DFT results

Ti2NbPd (space group Fm-3m) | r2SCAN, harmonic | r2SCAN frequency of the lowest optical mode at Γ (negative values denote imaginary frequencies) 184 cm⁻¹ | highest optical phonon frequency at the Gamma point calculated with r2SCAN without LO/TO splitting 228 cm⁻¹ | r2SCAN frequency of the softest cell-doubling mode (imaginary shown as negative) 106 cm⁻¹ | largest imaginary phonon frequency (r2SCAN, given as negative, 0 if none) 0 cm⁻¹ | phonon cutoff frequency from r2SCAN 265 cm⁻¹ | r²SCAN mean phonon frequency 169 cm⁻¹
NbNaN2 (space group R-3m, rhombohedral) | r2SCAN, harmonic | r2SCAN frequency of the lowest optical mode at Γ (negative values denote imaginary frequencies) -140 cm⁻¹ | highest optical phonon frequency at the Gamma point calculated with r2SCAN without LO/TO splitting 661 cm⁻¹ | r2SCAN frequency of the softest cell-doubling mode (imaginary shown as negative) -155 cm⁻¹ | largest imaginary phonon frequency (r2SCAN, given as negative, 0 if none) -155 cm⁻¹ | phonon cutoff frequency from r2SCAN 691 cm⁻¹
Cd2TeO5 (space group C2/c, monoclinic) | r2SCAN, harmonic | r2SCAN frequency of the lowest optical mode at Γ (negative values denote imaginary frequencies) 43 cm⁻¹ | highest optical phonon frequency at the Gamma point calculated with r2SCAN without LO/TO splitting 771 cm⁻¹ | r2SCAN frequency of the softest cell-doubling mode (imaginary shown as negative) -20 cm⁻¹ | largest imaginary phonon frequency (r2SCAN, given as negative, 0 if none) -20 cm⁻¹ | phonon cutoff frequency from r2SCAN 773 cm⁻¹
Al2Pt3Ca (space group P6/mmm, hexagonal) | r2SCAN, harmonic | r2SCAN frequency of the lowest optical mode at Γ (negative values denote imaginary frequencies) 20 cm⁻¹ | highest optical phonon frequency at the Gamma point calculated with r2SCAN without LO/TO splitting 395 cm⁻¹ | r2SCAN frequency of the softest cell-doubling mode (imaginary shown as negative) -40 cm⁻¹ | largest imaginary phonon frequency (r2SCAN, given as negative, 0 if none) -40 cm⁻¹ | phonon cutoff frequency from r2SCAN 432 cm⁻¹
Ca16Sn15SiO48 (space group P-1) | r2SCAN, harmonic | r2SCAN frequency of the lowest optical mode at Γ (negative values denote imaginary frequencies) 95 cm⁻¹ | highest optical phonon frequency at the Gamma point calculated with r2SCAN without LO/TO splitting 745 cm⁻¹ | r2SCAN frequency of the softest cell-doubling mode (imaginary shown as negative) 73 cm⁻¹ | largest imaginary phonon frequency (r2SCAN, given as negative, 0 if none) 0 cm⁻¹ | phonon cutoff frequency from r2SCAN 745 cm⁻¹ | r²SCAN mean phonon frequency 342 cm⁻¹
CuKTe2 (space group P4/nmm, tetragonal) | r2SCAN+rVV10, harmonic | r2SCAN frequency of the lowest optical mode at Γ (negative values denote imaginary frequencies) 23 cm⁻¹ | highest optical phonon frequency at the Gamma point calculated with r2SCAN without LO/TO splitting 162 cm⁻¹ | r2SCAN frequency of the softest cell-doubling mode (imaginary shown as negative) 15 cm⁻¹ | largest imaginary phonon frequency (r2SCAN, given as negative, 0 if none) 0 cm⁻¹ | phonon cutoff frequency from r2SCAN 162 cm⁻¹ | r²SCAN mean phonon frequency 100 cm⁻¹
TaHfN3 (space group Pnma, orthorhombic) | r2SCAN, harmonic | r2SCAN frequency of the lowest optical mode at Γ (negative values denote imaginary frequencies) 83 cm⁻¹ | highest optical phonon frequency at the Gamma point calculated with r2SCAN without LO/TO splitting 778 cm⁻¹ | r2SCAN frequency of the softest cell-doubling mode (imaginary shown as negative) 61 cm⁻¹ | largest imaginary phonon frequency (r2SCAN, given as negative, 0 if none) 0 cm⁻¹ | phonon cutoff frequency from r2SCAN 778 cm⁻¹ | r²SCAN mean phonon frequency 394 cm⁻¹
YCu (space group Pm-3m) | r2SCAN, harmonic | r2SCAN frequency of the lowest optical mode at Γ (negative values denote imaginary frequencies) 145 cm⁻¹ | highest optical phonon frequency at the Gamma point calculated with r2SCAN without LO/TO splitting 145 cm⁻¹ | r2SCAN frequency of the softest cell-doubling mode (imaginary shown as negative) 37 cm⁻¹ | largest imaginary phonon frequency (r2SCAN, given as negative, 0 if none) 0 cm⁻¹ | phonon cutoff frequency from r2SCAN 169 cm⁻¹ | r²SCAN mean phonon frequency 110 cm⁻¹
AlCu4Sc (space group Cmmm, orthorhombic), element: Sc | r2SCAN, harmonic | r2SCAN frequency of the lowest optical mode at Γ (negative values denote imaginary frequencies) 69 cm⁻¹ | highest optical phonon frequency at the Gamma point calculated with r2SCAN without LO/TO splitting 406 cm⁻¹ | r2SCAN frequency of the softest cell-doubling mode (imaginary shown as negative) 50 cm⁻¹ | largest imaginary phonon frequency (r2SCAN, given as negative, 0 if none) 0 cm⁻¹ | phonon cutoff frequency from r2SCAN 415 cm⁻¹ | r²SCAN mean phonon frequency 184 cm⁻¹
AlTa3C2 (space group P6_3/mmc, hexagonal) | r2SCAN, harmonic | r2SCAN frequency of the lowest optical mode at Γ (negative values denote imaginary frequencies) 50 cm⁻¹ | highest optical phonon frequency at the Gamma point calculated with r2SCAN without LO/TO splitting 698 cm⁻¹ | r2SCAN frequency of the softest cell-doubling mode (imaginary shown as negative) 32 cm⁻¹ | largest imaginary phonon frequency (r2SCAN, given as negative, 0 if none) 0 cm⁻¹ | phonon cutoff frequency from r2SCAN 703 cm⁻¹ | r²SCAN mean phonon frequency 339 cm⁻¹
Zn2Au10Sr (space group Fmmm, orthorhombic) | r2SCAN, harmonic | r2SCAN frequency of the lowest optical mode at Γ (negative values denote imaginary frequencies) 27 cm⁻¹ | highest optical phonon frequency at the Gamma point calculated with r2SCAN without LO/TO splitting 213 cm⁻¹ | r2SCAN frequency of the softest cell-doubling mode (imaginary shown as negative) 13 cm⁻¹ | largest imaginary phonon frequency (r2SCAN, given as negative, 0 if none) 0 cm⁻¹ | phonon cutoff frequency from r2SCAN 214 cm⁻¹ | r²SCAN mean phonon frequency 88 cm⁻¹
TaTe4 (space group P4/ncc) | r2SCAN+rVV10, harmonic | r2SCAN frequency of the lowest optical mode at Γ (negative values denote imaginary frequencies) 23 cm⁻¹ | highest optical phonon frequency at the Gamma point calculated with r2SCAN without LO/TO splitting 185 cm⁻¹ | r2SCAN frequency of the softest cell-doubling mode (imaginary shown as negative) 12 cm⁻¹ | largest imaginary phonon frequency (r2SCAN, given as negative, 0 if none) 0 cm⁻¹ | phonon cutoff frequency from r2SCAN 187 cm⁻¹ | r²SCAN mean phonon frequency 116 cm⁻¹
Sn8Ga7Pt8Sb (space group F-43m, cubic) | r2SCAN, harmonic | r2SCAN frequency of the lowest optical mode at Γ (negative values denote imaginary frequencies) 44 cm⁻¹ | highest optical phonon frequency at the Gamma point calculated with r2SCAN without LO/TO splitting 187 cm⁻¹ | r2SCAN frequency of the softest cell-doubling mode (imaginary shown as negative) 34 cm⁻¹ | largest imaginary phonon frequency (r2SCAN, given as negative, 0 if none) 0 cm⁻¹ | phonon cutoff frequency from r2SCAN 187 cm⁻¹ | r²SCAN mean phonon frequency 122 cm⁻¹
ULi4O5 (space group I4/m, tetragonal) | r2SCAN, harmonic | r2SCAN frequency of the lowest optical mode at Γ (negative values denote imaginary frequencies) 181 cm⁻¹ | highest optical phonon frequency at the Gamma point calculated with r2SCAN without LO/TO splitting 717 cm⁻¹ | r2SCAN frequency of the softest cell-doubling mode (imaginary shown as negative) 78 cm⁻¹ | largest imaginary phonon frequency (r2SCAN, given as negative, 0 if none) 0 cm⁻¹ | phonon cutoff frequency from r2SCAN 768 cm⁻¹ | r²SCAN mean phonon frequency 336 cm⁻¹
PdLaSb (space group P6_3/mmc, hexagonal) | r2SCAN, harmonic | r2SCAN frequency of the lowest optical mode at Γ (negative values denote imaginary frequencies) -27 cm⁻¹ | highest optical phonon frequency at the Gamma point calculated with r2SCAN without LO/TO splitting 183 cm⁻¹ | r2SCAN frequency of the softest cell-doubling mode (imaginary shown as negative) 34 cm⁻¹ | largest imaginary phonon frequency (r2SCAN, given as negative, 0 if none) -27 cm⁻¹ | phonon cutoff frequency from r2SCAN 195 cm⁻¹
Ag2Ba2Te3 (space group R-3m, rhombohedral) | r2SCAN+rVV10, harmonic | r2SCAN frequency of the lowest optical mode at Γ (negative values denote imaginary frequencies) 19 cm⁻¹ | highest optical phonon frequency at the Gamma point calculated with r2SCAN without LO/TO splitting 138 cm⁻¹ | r2SCAN frequency of the softest cell-doubling mode (imaginary shown as negative) -14 cm⁻¹ | largest imaginary phonon frequency (r2SCAN, given as negative, 0 if none) -14 cm⁻¹ | phonon cutoff frequency from r2SCAN 146 cm⁻¹
PbTi2C MAX phase | r2SCAN+rVV10, harmonic | r2SCAN frequency of the lowest optical mode at Γ (negative values denote imaginary frequencies) 45 cm⁻¹ | highest optical phonon frequency at the Gamma point calculated with r2SCAN without LO/TO splitting 609 cm⁻¹ | r2SCAN frequency of the softest cell-doubling mode (imaginary shown as negative) 33 cm⁻¹ | largest imaginary phonon frequency (r2SCAN, given as negative, 0 if none) 0 cm⁻¹ | phonon cutoff frequency from r2SCAN 609 cm⁻¹ | r²SCAN mean phonon frequency 290 cm⁻¹
Pb3Ge (space group P-4m2) | r2SCAN+rVV10, harmonic | r2SCAN frequency of the lowest optical mode at Γ (negative values denote imaginary frequencies) -8 cm⁻¹ | highest optical phonon frequency at the Gamma point calculated with r2SCAN without LO/TO splitting 173 cm⁻¹ | r2SCAN frequency of the softest cell-doubling mode (imaginary shown as negative) -14 cm⁻¹ | largest imaginary phonon frequency (r2SCAN, given as negative, 0 if none) -14 cm⁻¹ | phonon cutoff frequency from r2SCAN 175 cm⁻¹
Tl4Si5O12 (space group C2/c, monoclinic) | r2SCAN, harmonic | r2SCAN frequency of the lowest optical mode at Γ (negative values denote imaginary frequencies) -10 cm⁻¹ | highest optical phonon frequency at the Gamma point calculated with r2SCAN without LO/TO splitting 1179 cm⁻¹ | r2SCAN frequency of the softest cell-doubling mode (imaginary shown as negative) -12 cm⁻¹ | phonon cutoff frequency from r2SCAN 1190 cm⁻¹
Ni5Si3 (space group P63/mcm) | r2SCAN, harmonic | r2SCAN frequency of the lowest optical mode at Γ (negative values denote imaginary frequencies) 84 cm⁻¹ | highest optical phonon frequency at the Gamma point calculated with r2SCAN without LO/TO splitting 460 cm⁻¹ | r2SCAN frequency of the softest cell-doubling mode (imaginary shown as negative) 55 cm⁻¹ | largest imaginary phonon frequency (r2SCAN, given as negative, 0 if none) 0 cm⁻¹ | phonon cutoff frequency from r2SCAN 460 cm⁻¹ | r²SCAN mean phonon frequency 236 cm⁻¹
GaSc3O (space group Pm-3m, cubic) | r2SCAN, harmonic | r2SCAN frequency of the lowest optical mode at Γ (negative values denote imaginary frequencies) 147 cm⁻¹ | highest optical phonon frequency at the Gamma point calculated with r2SCAN without LO/TO splitting 518 cm⁻¹ | r2SCAN frequency of the softest cell-doubling mode (imaginary shown as negative) 43 cm⁻¹ | largest imaginary phonon frequency (r2SCAN, given as negative, 0 if none) 0 cm⁻¹ | phonon cutoff frequency from r2SCAN 518 cm⁻¹ | r²SCAN mean phonon frequency 241 cm⁻¹
TaGe2 (space group Pnma) | r2SCAN, harmonic | r2SCAN frequency of the lowest optical mode at Γ (negative values denote imaginary frequencies) 82 cm⁻¹ | highest optical phonon frequency at the Gamma point calculated with r2SCAN without LO/TO splitting 248 cm⁻¹ | r2SCAN frequency of the softest cell-doubling mode (imaginary shown as negative) 51 cm⁻¹ | largest imaginary phonon frequency (r2SCAN, given as negative, 0 if none) 0 cm⁻¹ | phonon cutoff frequency from r2SCAN 251 cm⁻¹ | r²SCAN mean phonon frequency 164 cm⁻¹
ordered HgTe0.25S0.75 (space group Pmn2_1, orthorhombic) | r2SCAN+rVV10, harmonic | r2SCAN frequency of the lowest optical mode at Γ (negative values denote imaginary frequencies) 10 cm⁻¹ | highest optical phonon frequency at the Gamma point calculated with r2SCAN without LO/TO splitting 274 cm⁻¹ | r2SCAN frequency of the softest cell-doubling mode (imaginary shown as negative) 6 cm⁻¹ | largest imaginary phonon frequency (r2SCAN, given as negative, 0 if none) 0 cm⁻¹ | phonon cutoff frequency from r2SCAN 276 cm⁻¹ | r²SCAN mean phonon frequency 129 cm⁻¹
V2MnAg2BaO8 (space group P-3, trigonal) | harmonic phonons (r2SCAN+rVV10, with PBEsol+U's Born charges) | r2SCAN frequency of the lowest optical mode at Γ (negative values denote imaginary frequencies) 43 cm⁻¹ | highest optical phonon frequency at the Gamma point calculated with r2SCAN without LO/TO splitting 878 cm⁻¹ | r2SCAN frequency of the softest cell-doubling mode (imaginary shown as negative) -15 cm⁻¹ | largest imaginary phonon frequency (r2SCAN, given as negative, 0 if none) -15 cm⁻¹ | phonon cutoff frequency from r2SCAN 929 cm⁻¹